DFT results

ZnO [P63mc], Li on Zn's site at the I2 stacking fault on (0001), charge -1 by r2SCAN → lithium Bader net charge at the nearest site to the fault plane 0.89 e, d$_{min}$(Li–X) at the site nearest the fault plane, X = any neighboring atom 1.976 Å, lithium Bader net charge away from the fault (bulk-like site) 0.89 e, d$_{NN}$(Li) far from the fault 1.974 Å
Al3Sc [Pm-3m], Li on Sc's site by r2SCAN → net Bader charge of lithium 0.86 e, local magnetic moment on Li 0.0 Bohr magnetons, relaxation volume -2.5 Å3, nearest Li–Al separation 2.85 Å